First-principles data

At the GGA-PBEsol level, MnFeGe (space group P6₃/mmc) (shear strain of +4.5% between the [11̄00] and [0001] directions) shows a density of states within about 0.2 eV of the Fermi level of 0.768 states/eV per atom, a spin polarisation near the Fermi level of 1.30 %, a largest spin moment on one atom of 2.199 μB, an energy relative to the unstrained cell of 2.884 meV/atom and a shear stress of 1.707 GPa. At the GGA-PBE level, EuZn2Ge2 (space group I4/mmm) (remark: doubtful) shows a density of states within about 0.2 eV of the Fermi level of 0.533 states/eV per atom and a spin polarisation near the Fermi level of 32.50 %. At the RPBE level, PtNi₃Ge₄ (space group P4/mmm) shows a density of states within about 0.2 eV of the Fermi level of 0.590 states/eV per atom. According to PBE+D3(BJ), LaVTe₄ (space group P2/m) has a density of states within about 0.2 eV of the Fermi level of 0.769 states/eV per atom, a spin polarisation near the Fermi level of 52.37 % and a largest spin moment on one atom of 1.495 μB. According to DFT-LDA, ordered MnS₀.₅Se₀.₅ (space group P6̄m2) (remark: doubtful) has a density of states within about 0.2 eV of the Fermi level of 0.358 states/eV per atom. According to DFT-LDA, CoAg₃Cu₂ (space group P4mm) (pressure: 4.5 GPa) has a density of states within about 0.2 eV of the Fermi level of 0.803 states/eV per atom, a spin polarisation near the Fermi level of -62.02 % and a largest spin moment on one atom of 1.516 μB. At the r²SCAN level, LuOs₃B₂ (space group P6/mmm) ((101̄0) biaxial strain, ε = +1.6%) shows a density of states within about 0.2 eV of the Fermi level of 0.528 states/eV per atom, an energy relative to the unstrained cell of 9.091 meV/atom and a mean in-plane stress, positive in tension of 6.693 GPa. At the DFT-LDA level, ordered In₀.₆Ga₀.₄Sb₀.₈As₀.₂ (space group R3m) shows a density of states within about 0.2 eV of the Fermi level of 0.064 states/eV per atom. According to WC, SrRu₂As₂ (space group I4/mmm) (-3% strain applied along the [100] axis) has a density of states within about 0.2 eV of the Fermi level of 0.380 states/eV per atom. At the r²SCAN+rVV10 level, ZrSi₄C₃Ge₂ (space group P3m1) shows a density of states within about 0.2 eV of the Fermi level of 0.276 states/eV per atom. According to DFT-LDA, B2 LaZn ((111) biaxial strain, ε = -1%) has a density of states within about 0.2 eV of the Fermi level of 0.938 states/eV per atom, a mean Fermi velocity of 4.784 10⁵ m/s, an energy relative to the unstrained cell of 1.772 meV/atom and a mean in-plane stress, positive in tension of -1.220 GPa. At the GGA-PBE level, a sheet of NbS2 (on the lattice of NbSe2) shows a density of states within about 0.2 eV of the Fermi level of 1.013 states/eV per atom. According to GGA-PBE, Li2ZrMoO4 (space group P-6m2) (+1.5% biaxial strain in the (0001) plane) has a density of states within about 0.2 eV of the Fermi level of 0.586 states/eV per atom. According to DFT-LDA, TiS (space group P63/mmc) (+1.6% uniaxial strain along [0001]) has a density of states within about 0.2 eV of the Fermi level of 0.517 states/eV per atom. At the optB88-vdW level, ordered Sn₀.₁Ge₀.₇Si₀.₂ (space group R3m) shows a density of states within about 0.2 eV of the Fermi level of 0.045 states/eV per atom. According to DFT-LDA, AgCuSn (space group I4/mmm) has a density of states within about 0.2 eV of the Fermi level of 0.316 states/eV per atom.